Simulation summary

Within GGA-PBEsol, MnAl (manganese aluminum) (P4/mmm) (under an applied pressure of 10 GPa) is found to have a net spin moment of 0.89 μB/atom. Mn6InGaC2 (Fm-3m) was studied in SCAN+rVV10, where its net spin moment equals 1.96 μB/atom. Ni4N (Pm-3m) (+2.4% biaxial strain in the (001) plane, other dimensions held) was studied in WC, where its net spin moment equals 0.31 μB/atom. Within r2SCAN+SOC, B19 TiAu (Pmma) (+1% biaxial strain in the (001) plane) is found to have a net spin moment of 0.58 μB/atom.